Calculated properties

[r2SCAN+rVV10 shifted to the HSE06 gap] NiCeCsS3 (space group Cmcm): calculated onset above band gap = 0.09 eV, onset of direct absorption at 10 per μm = 1.91 eV, direct absorption at 589 nm = 34 per μm, efficiency of an ideal solar cell 0.5 μm thick by direct absorption = 27.4 %
[r²SCAN] BiCu3Se4 (space group Pmn21): formation energy = -0.22 eV per atom
[r²SCAN] Mn8Nb3Hf (space group Cm): states at Fermi level with spin-orbit coupling = 0.76 per eV per atom, cohesive energy with spin-orbit coupling = 4.33 eV/atom
[r2SCAN shifted to the HSE06 gap] AlBiO4 (space group Cmmm): calculated onset above band gap = 0.72 eV, onset of direct absorption at 10 per μm = 3.15 eV, direct absorption at 589 nm = 0.15 per μm, efficiency of an ideal solar cell 0.5 μm thick by direct absorption = 12.5 %
[r²SCAN] La3NiAl3Ge2 (space group P-62m): field gradient Vzz (Ge) = -14.1 ×10²¹ V/m², field gradient's asymmetry (Ge) = 0.01, quadrupole coupling size (Ge) = 66.6 MHz, highest NQR line (Ge) = 11.1 MHz
[r²SCAN] Al4Rh5Ti (space group P4/mmm): resistivity times mean free path along worst axis = 18.6 ×10⁻¹⁶ Ω m²
[r²SCAN] CuTi4Zr (space group P4/mmm): field gradient Vzz (Zr) = -9.43 ×10²¹ V/m², field gradient's asymmetry (Zr) = 0.00, quadrupole coupling size (Zr) = 40.1 MHz, highest NQR line (Zr) = 12.0 MHz, field gradient Vzz (Cu) = -4.32 ×10²¹ V/m², field gradient's asymmetry (Cu) = 0.00
[r²SCAN] Sn4PdRh3Ba2 (space group P-4m2): field gradient Vzz (Ba) = 1.17 ×10²¹ V/m², field gradient's asymmetry (Ba) = 0.62, quadrupole coupling size (Ba) = 6.67 MHz, highest NQR line (Ba) = 3.54 MHz, field gradient Vzz (Pd) = 8.73 ×10²¹ V/m², field gradient's asymmetry (Pd) = 0.00